We ran r²SCAN on monoclinic Np1 O6 Sr2 Tl2 in C2/m, monoclinic and found that its effective mass of electrons is 3.50 m_0.
We ran r2SCAN+U on trigonal As1 Cr1 O6 Pb1 in P312, trigonal and found that its effective mass of electrons is 5.00 m_0.
When orthorhombic Am1 Br3 K1 in Cmcm, orthorhombic is calculated with r2SCAN+rVV10, the effective mass of electrons is 0.56 m_0.
When tetragonal Bi4 Br2 O9 Te2 in P4mm, tetragonal is calculated with r2SCAN+rVV10, the effective mass of electrons is 0.32 m_0.
When orthorhombic B2 Ba1 S4 in Cccm, orthorhombic is calculated with r²SCAN, the effective mass of electrons is 0.65 m_0.
When rhombohedral Bi1 O3 Sr1 in R-3, rhombohedral is calculated with r²SCAN, the effective mass of electrons is 0.37 m_0.
When trigonal F6 Hg3 Mn1 S2 in P-3m1, trigonal is calculated with r2SCAN+U+rVV10, the effective mass of electrons is 0.73 m_0.
We ran r²SCAN on tetragonal Ag5 Au1 F8 in I-4, tetragonal and found that its effective mass of electrons is 7.10 m_0.
We ran r2SCAN+rVV10 on monoclinic Ac2 Nd1 Rb3 S6 in C2/m, monoclinic and found that its effective mass of electrons is 0.59 m_0.
When rhombohedral Cs1 Ir1 Li6 O6 in R-3m, rhombohedral is calculated with r²SCAN, the effective mass of electrons is 13.00 m_0.
We ran r²SCAN on triclinic Cd2 F8 Sr1 Zn1 in P-1, triclinic and found that its effective mass of electrons is 0.49 m_0.
We ran r2SCAN+rVV10 on rhombohedral Np1 Rb1 S2 in R-3m, rhombohedral and found that its effective mass of electrons is 0.45 m_0.
We ran r²SCAN on FrSbO(OH)4 in P-1 and found that its effective mass of electrons is 0.45 m_0.
When K3BiBr6 in P21/c is calculated with r2SCAN+rVV10, the effective mass of electrons is 2.10 m_0.
We ran r²SCAN on MgIn2TiO6 in R3 and found that its effective mass of electrons is 0.50 m_0.
When monoclinic Ag1 O8 W2 Y1 in P2/c, monoclinic is calculated with r²SCAN, the effective mass of electrons is 2.50 m_0.
We ran r2SCAN+U+rVV10 on triclinic Ac1 Cl8 Mn1 Tl2 in P-1, triclinic and found that its effective mass of electrons is 7.90 m_0.
We ran r²SCAN on fischesserite (Ag3AuSe2) and found that its effective mass of electrons is 0.21 m_0.
When rhombohedral F12 Rb1 Tl2 V3 in R-3m, rhombohedral is calculated with r2SCAN+U, the effective mass of electrons is 8.70 m_0.
We ran r2SCAN+rVV10 on monoclinic Ce1 K2 Tb1 Te4 in P2/m, monoclinic and found that its effective mass of electrons is 11.00 m_0.
We ran r2SCAN+rVV10 on triclinic C18H14ClP in P-1, triclinic and found that its effective mass of electrons is 4.30 m_0.
When triclinic C22H22N2O6 in P-1, triclinic is calculated with r2SCAN+rVV10, the effective mass of electrons is 5.70 m_0.
When orthorhombic La2 N4 Na1 Pa1 in Fmm2, orthorhombic is calculated with r²SCAN, the effective mass of electrons is 0.68 m_0.
We ran r2SCAN+rVV10 on orthorhombic Cl1 H2 K1 S1 in Pmma, orthorhombic and found that its effective mass of electrons is 0.49 m_0.